DFT results

At the GGA-PBE level, Sn2AuAg4In5 (space group Cm) (remark: doubtful: the cell and its end members may not have kept one structure) shows an energy relative to the composition-weighted average of Au₃Ag₄In₅ and Sn₃Ag₄In₅ in their Cm forms of 22.25 meV/atom.
At the r2SCAN+D4 level, Cs₂FCl (space group R3̄m) (under -1.2% of biaxial strain in the (0001) plane (on the ordered crystal's own axes)) shows a theoretical largest energy gap near the Fermi level of 5.815 eV and a theoretical energy separation between the highest filled and lowest empty states of 5.815 eV.
At the GGA-PBE level, a Mo substitutional on As (Mo_As) in LuAsO₄ (space group I4₁/amd) (1 in 8) shows a total magnetic moment per cell of 1 μ_B and a max. atomic spin moment ms of 0.679 μ_B.
According to PET-MAD-S 1.6 (machine-learned potential), Ta₂TiSi₆ (space group C222) has a Voigt–Reuss–Hill shear modulus of 133.6 GPa, a polycrystalline Young's modulus (Hill) of 311.3 GPa, a Poisson's ratio νH in the Hill approximation of 0.165, a longitudinal sound speed in the polycrystalline material of 6.633 km/s, a polycrystalline transverse sound velocity of 4.202 km/s and a Debye temperature (elastic) of 569.6 K.
At the GGA-PBE level, a Zr substitutional on Hf (Zr_Hf) in Ti₂HfN₃ (space group P3̄m1) (1 in 4) shows a near-Fermi-level density of states (DOS, window half-width ≈ 0.4 eV) of 0.381 states/eV per atom.
According to PBE+D3(BJ), an I substitutional on Te (I_Te) (site 1 of 6) in BiSb₅Te₆ (space group P3m1) (1 in 18) (remark: doubtful) has a substitutional energy of -0.06 eV.
According to GGA-PBEsol, the (100) surface of CoPtGeSi (space group P21) (4.8 Å film) has a near-Fermi-level density of states (DOS, window half-width ≈ 0.2 eV) of 0.862 states/eV per atom.
According to LDA, a Mo substitutional on Nb (Mo_Nb) (site 2 of 2) in Nb₂YLaO₈ (space group C2) (1 in 4) (remark: doubtful) has a max. atomic spin moment ms of 0.402 μ_B.
At the GGA-PBE level, a Th2S3-type Ti₂O₃(100) slab (11.8 Å film) shows an average nearest-neighbor distance ⟨dNN⟩ of 2.001 Å, a vertical distance between the film's topmost and bottommost nuclei of 12.36 Å and a minimum nearest-neighbour distance of 1.845 Å.
At the MACE-MPA-0 (machine-learned potential) level, HfTiNb4Mn2P4 (space group Pm) shows a volume of 14.7 A^3/atom.
According to LAK, a neutral Ti vacancy defect (Vac_Ti) in Ti₃ZrN₄ (space group Pm3̄m) (32-atom cell) has a near-Fermi-level density of states (DOS, window half-width ≈ 0.4 eV) of 0.397 states/eV per atom.
According to r²SCAN, a C substitutional on N (C_N) (site 8 of 8) in GeSi₅N₈ (space group Pm) (1 in 24) has a theoretical largest energy gap near the Fermi level of 3.001 eV and a theoretical energy separation between the highest filled and lowest empty states of 1.336 eV.